Simulation summary

NaCl-type InTe by LDA (remark: doubtful: it includes the strain energy of another functional's geometry) → energy relative to the P-6m2 structure -24.62 meV/atom
beta-SiC by LAK (remark: doubtful: it includes the strain energy of another functional's geometry) → energy relative to the P-6m2 structure -477.4 meV/atom
β-GaSe by LDA (remark: doubtful: it includes the strain energy of another functional's geometry) → energy relative to the P-6m2 structure 0.41 meV/atom
L11 NiCu by SevenNet-l3i5 (machine-learned potential) → energy relative to the P-6m2 structure -4.99 meV/atom
L10 AuCu (No. 123) by EAM (force field) (remark: doubtful: it relaxed to a cell whose proportions differ from the given one's by over 8%) → energy relative to the P-6m2 structure -20.65 meV/atom
MgZnO2 (P3m1) by PBEsol → energy relative to the P-6m2 structure -4.23 meV/atom
TiCo (No. 166) by revTPSS (remark: doubtful: it includes the strain energy of another functional's geometry) → energy relative to the P-6m2 structure -65.84 meV/atom
SrCaO2 (No. 123) by r2SCAN+D3(BJ) (remark: doubtful: it includes the strain energy of another functional's geometry) → energy relative to the P-6m2 structure -86.93 meV/atom